Simulation summary

[r²SCAN] HfO2 (Pca21), C on O's site, on the O site with 4 Hf neighbours at a mean 2.18 Å, net spin 1 μB at charge +5 and 0 μB at charge +4 (remark: it has rearranged away from the named sites; one charge is never the lowest (negative U); an unsure charge correction; a lower structure may be missing; this method missed its lab check): trap level Et − Ev (5+/4+) = 0.83 eV, trap depth Ec − Et (5+/4+) = 4.11 eV
[RPBE//rev-vdW-DF2] N2H4* → 2 NH2* on Cl-precovered Rh(211) (5.6 Cl/nm²), 1.07 nm² of surface per periodic cell (remark: not checked against measurements): reaction energy E_rxn, non-interacting separate adsorbates = -0.49 eV
[RPBE on rescaled rev-vdW-DF2 geometries] outward diffusion of N at the Si/Ti-terminated C54-TiSi2(131) surface, axes a < b < c, 1.4 N atoms/nm², from its most stable site 2.15 to 4.3 Å deep to that up to 2.15 Å deep (remark: not checked against measurements; not the effective barrier, as the route passes a lower minimum that would trap the atom): saddle-point energy relative to the initial site, ZPE not included = 0.68 eV
[RPBE] gallium nitride (GaN) (P6_3mc, No. 186), ordered alloy with Sc substituting for 1 of 8 Ga atoms, B4 parent lattice, cell formula Ga7ScN8, cell symmetry P3m1, total charge 0, tensile axis [0001], uniaxial stress conditions (remark: not checked against measurements; earlier instabilities weren't tested): ideal tensile strength σ_ideal at the first Cauchy stress maximum = 23.1 GPa, engineering strain corresponding to the ideal tensile strength = 12.5 %, relative change in ideal tensile strength (ITS) compared with the undoped material = -11.6 %